DFT results

Formula & Symmetry & System & Theory & Remark & Spin density integrated over the atom's Voronoi cell [electrons] \\
\hline
ordered Hf$_{0.5}$Zr$_{0.5}$O$_2$ & Pc, no. 7 & interstitial H atom paired with Y at the Zr position, polar orthorhombic phase, Hf and Zr in alternate (001) planes, charge -1, spin 1/2, about C1 symmetry, nucleus: Y with 7 O at 2.15 to 2.36 Å and 1 H at 2.69 Å, part of the defect, 5.09 Å from the atom with the most spin & r2SCAN on HSE06 geometries & this charge is never the stable one & 0.003 \\